Computed values

anatase TiO₂, vanadium substitutional on titanium, charge 0, spin 1/2, about Cs symmetry, nucleus: Ti with 6 O at 1.90 to 1.99 Å, 3.77 Å from the atom with the most spin, mean of 2 alike by DD-PBE0 on HSE06 geometries (remark: hardly checked against measurements for such a metal) -> isotropic ⁴⁷Ti hyperfine coupling a -0.62 MHz, axial ⁴⁷Ti hyperfine coupling b (A∥ = a + 2b) -0.27 MHz